Calculated properties

Q: What does r2SCAN give for Rb2AuCl (R-3m)?
A: The theoretical largest energy gap near the Fermi level is 3.054 eV and the theoretical highest occupied to lowest unoccupied eigenvalue gap is 3.054 eV.

Q: What does r2SCAN give for the (100) surface of LaZrNbN3 (P21/m) (11.2 Å film)?
A: The surface energy σ is 2.21 J/m².

Task: estimate the HISS+SOC result for the (11-20) surface of LiLuTe2 (R-3m) (10.5 Å film).
Answer: theoretical band gap 1.85 eV

Q: What does PBEsol give for Nb substituting for Hf in Hf<sub>2</sub>Ge (I4/mcm) (site fraction 1/16)?
A: The average DOS within approximately ±0.4 eV of the Fermi level is 0.428 states/eV per atom.

Task: estimate the r2SCAN result for Ag substituting for Cu (next to 1 Cu, 2 Hf and 4 Te) in Cu2HfTe3 (P-1) (1 in 8).
Answer: lattice parameter a 4.111 Å, b 7.310 Å, lattice constant c 10.46 Å, average distance from the impurity site to the 7 nearest atoms 2.859 Å and relative change in volume per atom 1.506 %

Q: What does r2SCAN give for Fe<sub>11</sub>Si (Cmmm) (remark: doubtful)?
A: The formation energy per atom is -0.09 eV atom⁻¹.

Task: estimate the HSE06 result for the MoPAs(110) surface (C2/m) (8.9 Å thick).
Answer: average DOS within approximately ±0.2 eV of the Fermi level 0.343 states/eV per atom

Q: What does vdW-DF2 give for a neutral Cu vacancy in Ba3Pt7Cu2 (R-3m) (36-atom cell)?
A: The average DOS within approximately ±0.4 eV of the Fermi level is 0.425 states/eV per atom.

Task: estimate the SOGGA result for the CuW<sub>4</sub>Ta<sub>5</sub>(110) surface (P4/mmm) (6.8 Å thick) (remark: doubtful: it includes the strain energy of another functional's geometry).
Answer: surface energy σ 3.20 J/m²

Task: estimate the vdW-DF3-opt2 result for Ga<sub>2</sub>Au<sub>2</sub>CaSr (P-3m1).
Answer: average DOS within approximately ±0.2 eV of the Fermi level 0.571 states/eV per atom

Task: estimate the HSE06 result for Hf substituting for Y in YPtSi (Pnma) (1 in 8).
Answer: energy of substitution 0.64 eV

Task: estimate the r2SCAN result for AlPtZr (P-62c).
Answer: average DOS within approximately ±0.4 eV of the Fermi level 0.429 states/eV per atom